First-principles data

[r2SCAN with HSE06 band edges] ScSe on top of Si(111) (remark: this method failed its lab check): electron Schottky barrier = 0.29 eV, hole Schottky barrier = 0.83 eV
[r2SCAN+rVV10] cubic ZnS(100)/SnO(001): W_sep = 0.56 J m-2, minimum interfacial distance = 2.87 Å, interface dipole potential = 1.03 eV
[r2SCAN+rVV10] P63/mmc Ta2AlC(0001) on I-42d CuAlTe2(103) (remark: this method failed a lab check: work of separation): W_sep = 2.85 J m-2
[r2SCAN+rVV10] YZn(110)/Li3NbO4(110) (remark: this method failed a lab check: work of separation): W_sep = 1.23 J m-2